We ran RPBE-D3//r2SCAN+rVV10 on PH3 adsorbed on the bare a-Al2O3 surface (a = amorphous) (coverage 0.90 per nm², intact) (remark: not checked against measurements; one small patch, and a learned potential made the glass) and found that its energy of adsorption, negative when adsorption is favorable is -0.76 eV. When the gas-phase ion-pair formation e⁻ + BMe2(dmae) → BMe(dmae)⁺ + CH3⁻ + e⁻ (dmae: 2-dimethylaminoethoxo) is calculated with CCSD(T)//ωB97X-D3(BJ) (remark: not checked against measurements), the thermochemical threshold at 0 K is 7.79 eV. We ran r2SCAN+rVV10//rev-vdW-DF2 on cleavage of fluorine from surface-bound SiF2CH3, with SiFCH3 and F both staying adsorbed, on Mo5Si3(110) terminated by silicon (remark: not checked against measurements) and found that its reaction energy relative to isolated adsorbed species, without coadsorbate interactions is 0.19 eV. When the etch step (*O)Si(OH)3 + H2O(g) + H2O(g) → *OH + H2O(g) + Si(OH)4(g) (H2O breaking the last Si-O back bond, with a second H2O as the proton's relay; once the site has reacted with 2 H2O) on a-Si2N2O (1.7 NH2 nm⁻², 3.4 OH nm⁻², 3.4 NH nm⁻²) (at the Si that starts bonded to O at 1.62, O at 1.63, O at 1.63 and O at 1.68 Å, whose 1.68 Å bond breaks, 1.18 nm² cell) is calculated with rev-vdW-DF2//r2SCAN+rVV10 (remark: not checked against measurements; its edge-sharing tetrahedra may be unusually reactive; one patch of a glass that a learned potential made; one site of one small amorphous model; the surface is metastable, as it has a lower form), the E_rxn (non-interacting products minus non-interacting reactants) is -1.02 eV, the reaction energy from separated reactants to adsorbed products is -2.20 eV and the product desorption energy (total for both gas molecules) is 1.19 eV.